First-principles data

At the r2SCAN level, AgCaLaSi3 in Fmmm shows a quadrupole coupling size (La) of 9.09 MHz, a highest NQR line (La) of 1.88 MHz, a field gradient Vzz (Ag) of 12.6 ×10²¹ V/m² and a field gradient's asymmetry (Ag) of 0.15.